Computed values

PBE+D3(BJ) run on MoSTe (P3m1), Sb at the Te position (Sb_{Te}) (site 3 of 4), on 1 of 12 sublattice sites finished: substitutional energy = 0.99 eV
DFT (PBEsol) run on In2GaAs3 (P3m1), Sb at the As position (Sb_{As}) (site 2 of 6), on 1 of 18 sublattice sites finished: substitutional energy = 0.46 eV
r2SCAN meta-GGA run on TiCrC2 (R-3m), Fe substituting for Cr, 1 in 7 (remark: doubtful) finished: substitutional energy = -0.52 eV
AM05 run on WGeSi (I4mm), Al at the Ge position (Al_{Ge}), on 1 of 9 sublattice sites (remark: doubtful: it includes the strain energy of another functional's geometry) finished: substitutional energy = -0.47 eV
DFT (PBEsol) run on rutile MnF2 (P42/mnm), Ni substituting for Mn, 1 in 8 finished: substitutional energy = 1.66 eV
DFT (PBEsol) run on TaN (P63/mmc), O substituting for N, 1 in 18 (remark: doubtful: it includes the strain energy of another functional's geometry) finished: substitutional energy = -0.28 eV
WC run on Cs3TaO8 (I-42m), Cl at the O position (Cl_{O}) (site 1 of 2), on 1 of 16 sublattice sites (remark: doubtful: it includes the strain energy of another functional's geometry) finished: substitutional energy = -0.32 eV
MACE-MPA-0 (machine-learned potential) run on defect chalcopyrite ZnGa2Te4, Si at the Ga position (Si_{Ga}) (site 1 of 2), on 1 of 10 sublattice sites finished: substitutional energy = 1.11 eV
DFT (PBE) run on IrPt3Si4 (Pm), In at the Si position (In_{Si}) (site 4 of 4), on 1 of 16 sublattice sites finished: substitutional energy = 1.04 eV
PET-OMat-S (machine-learned potential) run on Rb3Cr2Cl9 (P6_3/mmc), Ta at the Cr position (Ta_{Cr}), on 1 of 4 sublattice sites finished: substitutional energy = 0.00 eV
MACE-MPA-0 (machine-learned potential) run on CoNiSi4 (P4/mmm), Mn at the Ni position (Mn_{Ni}), on 1 of 4 sublattice sites finished: substitutional energy = 0.57 eV
DFT (PBEsol) run on ScAlN2 (C2/m), Ga at the Al position (Ga_{Al}), +1% equibiaxial strain in (001) ∥ cubic {311}, replacing 1 in every 8 finished: substitutional energy = 2.17 eV
DFT-LDA run on TaMoSe3Te (P3m1), P at the Te position (P_{Te}), on 1 of 4 sublattice sites (remark: doubtful: it includes the strain energy of another functional's geometry) finished: substitutional energy = 0.18 eV
PET-OMat-S (machine-learned potential) run on Hf2TiC3 (P-3m1), Zr at the Ti position (Zr_{Ti}), on 1 of 4 sublattice sites finished: substitutional energy = -0.09 eV
DFT (PBEsol) run on Sn3N4 (P31c), C at the N position (C_{N}) (site 4 of 4), on 1 of 16 sublattice sites finished: substitutional energy = 3.04 eV
SevenNet-l3i5 (machine-learned potential) run on coesite (SiO2) (C2/c), Ga at the Si position (Ga_{Si}) (site 2 of 2), on 1 of 8 sublattice sites finished: substitutional energy = 5.26 eV